DFT results

| Formula | Functional | Valence offset (film less substrate) [eV] | Conduction offset (film less substrate) [eV] |
|---|---|---|---|
| Zr3GeO8 (101) [I-42m] deposited on Lu2WO6 (100) [P2/c] | r2SCAN+rVV10 with HSE06 band edges | 0.400 | 1.37 |